{"formula": "cubic lithium bromide (110)/orthorhombic Sr3Sn2O7(100) stack", "xc": "r2SCAN+rVV10 with HSE06 band edges", "valence band lineup (LiBr measured from Sr3Sn2O7) [eV]": 0.47, "conduction band lineup (LiBr measured from Sr3Sn2O7) [eV]": 2.47}
{"formula": "orthorhombic tungsten ditelluride (001)/cubic sodium iodide (110)", "xc": "r2SCAN+rVV10", "minimum distance across the interface d_min [Å]": 3.44, "interfacial dipole [eV]": -0.12}
{"formula": "Mo3Ga/germanium(001) interface", "xc": "r²SCAN", "interface energy E_int [J/m^2]": 1.27}
{"formula": "ScGa2/AlGaSb2(110) interface", "xc": "r²SCAN", "interface energy E_int [J/m^2]": 0.57}
{"formula": "tetragonal cadmium tin arsenide (100)/trigonal Rb2PtC2(10-10) stack", "xc": "r2SCAN+rVV10 with HSE06 band edges", "valence band lineup (CdSnAs2 measured from Rb2PtC2) [eV]": -0.69, "conduction band lineup (CdSnAs2 measured from Rb2PtC2) [eV]": -1.99}
{"formula": "trigonal Sb2Te(0001)/trigonal Ti6O(0001)", "xc": "r2SCAN+rVV10", "work of separation [J/m^2]": 2.28, "minimum distance across the interface d_min [Å]": 2.72, "contact potential [eV]": -0.07}
{"formula": "Sb(0001) on MgSiN2(100) (β-NaFeO2 structure)", "xc": "r2SCAN+rVV10 with HSE06 band edges", "electron injection barrier [eV]": 3.21}
{"formula": "zirconium(0001) on top of strontium hafnate (001)", "xc": "r2SCAN+rVV10", "equilibrium interfacial distance d0 [Å]": 1.34}
{"formula": "Er3Si5/silicon(110) interface, with segregated Be", "xc": "r²SCAN", "interface energy E_int [J/m^2]": 0.49}
{"formula": "ScNi2/germanium(001) interface", "xc": "r2SCAN with HSE06 band edges", "remark": "this method failed its lab check", "electron injection barrier [eV]": 0.28, "hole injection barrier [eV]": 0.37}
{"formula": "RhSn/zinc oxide (10-10) interface", "xc": "r²SCAN", "interface energy E_int [J/m^2]": 1.16}
{"formula": "orthorhombic distrontium germanide (100)/tetragonal copper gallium sulfide (103) stack", "xc": "r2SCAN+rVV10 with HSE06 band edges", "valence band lineup (Sr2Ge measured from CuGaS2) [eV]": 0.53, "conduction band lineup (Sr2Ge measured from CuGaS2) [eV]": -0.87}